DFT results

formula & functional & remark & result \\
\hline
hexagonal Tb(0001)/rhombohedral Y$_{2}$C(0001) stack & r2SCAN+rVV10 & - & W$_{sep}$ 2.13 J m-2; shortest film–substrate distance 3.84 angstrom; work function difference (film minus the substrate) -0.653 eV \\
hexagonal AlN(11$\bar{2}$0) on monoclinic Ta$_{2}$O$_{5}$(100) & r2SCAN+rVV10 with HSE06 band edges & - & VBM of the film relative to the substrate 0.708 eV; CBM of the film relative to the substrate 1.67 eV \\
aragonite-type NdBO$_{3}$(101)/Ruddlesden-Popper Ba$_{2}$ZrS$_{4}$(001) stack & r2SCAN+rVV10 & - & W$_{sep}$ 1.22 J m-2; shortest film–substrate distance 2.68 angstrom; interface dipole 0.0866 eV \\
cubic AuZn(100)/stannite Cu$_{2}$CdGeTe$_{4}$(001) & r2SCAN+rVV10 with HSE06 band edges & this method failed a lab check: a barrier's change between two metals on one substrate & n-type barrier height 0.0880 eV; p-type barrier height 0.437 eV \\